First-principles data

Q: What does r²SCAN give for Al2InP2N in P3m1?
A: The crystallographic density D_x is 3.632 g/cm^3, the avg. NN distance r_NN is 2.168 Å, the unit-cell parameter a is 3.760 Å, the unit-cell parameter c is 9.141 Å and the mean N-site bond distance (CN = 4) is 2.168 Å.

Q: What does r2SCAN+D3(BJ) give for HgNb2Cl6 in C2/m?
A: The crystallographic density D_x is 4.662 g/cm^3, the avg. NN distance r_NN is 2.521 Å, the unit-cell parameter a is 12.98 Å, the b-axis lattice constant is 3.217 Å, the unit-cell parameter c is 10.24 Å and the β (conventional cell) is 93.58 deg.

Task: estimate the r²SCAN result for AgIr2In3 in P4/mmm.
Answer: crystallographic density D_x 12.94 g/cm^3, avg. NN distance r_NN 2.841 Å, unit-cell parameter a 3.062 Å, unit-cell parameter c 11.45 Å and mean In-site bond distance (CN = 14) 3.071 Å

Q: What does PBEsol give for PdPtZr2Si2 in P-6m2?
A: The crystallographic density D_x is 8.992 g/cm^3, the avg. NN distance r_NN is 2.584 Å, the unit-cell parameter a is 4.182 Å, the unit-cell parameter c is 6.584 Å and the mean Si-site bond distance (CN = 3) is 2.415 Å.

Task: estimate the r²SCAN result for ordered Ba0.75Sr0.25O in Pm-3m.
Answer: crystallographic density D_x 5.742 g/cm^3, avg. NN distance r_NN 2.731 Å, unit-cell parameter a 5.462 Å, mean interatomic distance between barium and its 6 nearest neighbouring atoms 2.731 Å and mean interatomic distance between strontium and its 6 nearest neighbouring atoms 2.731 Å

Q: What does r²SCAN give for Pt3Ir in Pmmm?
A: The crystallographic density D_x is 21.43 g/cm^3, the avg. NN distance r_NN is 2.740 Å, the unit-cell parameter a is 2.784 Å, the b-axis lattice constant is 3.895 Å, the unit-cell parameter c is 5.557 Å and the mean Ir-site bond distance (CN = 12) is 2.762 Å.

Q: What does r²SCAN give for Zr3Au2Ga in P4/mmm?
A: The crystallographic density D_x is 10.67 g/cm^3, the avg. NN distance r_NN is 2.954 Å, the unit-cell parameter a is 3.061 Å, the unit-cell parameter c is 12.25 Å and the mean Ga-site bond distance (CN = 12) is 2.969 Å.

Q: What does r2SCAN+D3(BJ) give for Pt3ZrS5Te3 in P3m1?
A: The crystallographic density D_x is 7.713 g/cm^3, the avg. NN distance r_NN is 2.531 Å, the unit-cell parameter a is 3.731 Å, the unit-cell parameter c is 21.78 Å and the first-shell ⟨d⟩ at the Pt site is 2.451 Å.

Q: What does r²SCAN give for CuPd2Cd in Fm-3m?
A: The crystallographic density D_x is 10.69 g/cm^3, the avg. NN distance r_NN is 2.697 Å, the unit-cell parameter a is 6.229 Å and the mean Cd-site bond distance (CN = 8) is 2.697 Å.

Task: estimate the HSE06 result for AgNaSe in P6_3/mmc.
Answer: crystallographic density D_x 5.075 g/cm^3, avg. NN distance r_NN 2.818 Å, unit-cell parameter a 4.505 Å, unit-cell parameter c 7.812 Å and mean Na-site bond distance (CN = 12) 3.253 Å

Task: estimate the r²SCAN result for Ti2IrSi2 in Immm.
Answer: crystallographic density D_x 7.757 g/cm^3, avg. NN distance r_NN 2.461 Å, unit-cell parameter a 3.751 Å, b-axis lattice constant 5.126 Å, unit-cell parameter c 7.662 Å and mean Ir-site bond distance (CN = 4) 2.350 Å

Q: What does r²SCAN give for SnCuAsTe in R3m?
A: The crystallographic density D_x is 5.879 g/cm^3, the avg. NN distance r_NN is 2.499 Å, the unit-cell parameter a is 4.257 Å, the unit-cell parameter c is 20.78 Å and the mean Sn-site bond distance (CN = 4) is 2.720 Å.

Q: What does r²SCAN give for Ga2Fe in Fddd?
A: The crystallographic density D_x is 8.440 g/cm^3, the avg. NN distance r_NN is 2.472 Å, the unit-cell parameter a is 4.610 Å, the b-axis lattice constant is 7.930 Å, the unit-cell parameter c is 8.407 Å and the mean interatomic distance between gallium and its 10 nearest neighbouring atoms is 2.590 Å.

Q: What does PBEsol give for V4S3O3 in C2?
A: The crystallographic density D_x is 4.161 g/cm^3, the avg. NN distance r_NN is 2.087 Å, the unit-cell parameter a is 5.186 Å, the b-axis lattice constant is 10.62 Å, the unit-cell parameter c is 5.224 Å and the β (conventional cell) is 105.2 deg.

Q: What does r²SCAN give for Sn2AuBaGe in I4mm?
A: The crystallographic density D_x is 8.102 g/cm^3, the avg. NN distance r_NN is 2.879 Å, the unit-cell parameter a is 4.917 Å, the unit-cell parameter c is 10.92 Å, the mean interatomic distance between tin and its 4 nearest neighbouring atoms is 2.850 Å and the mean interatomic distance between germanium and its 4 nearest neighbouring atoms is 2.820 Å.

Task: estimate the r²SCAN result for NbHfCN in R3m.
Answer: crystallographic density D_x 10.72 g/cm^3, avg. NN distance r_NN 2.242 Å, unit-cell parameter a 3.188 Å, unit-cell parameter c 15.70 Å and mean Hf-site bond distance (CN = 6) 2.263 Å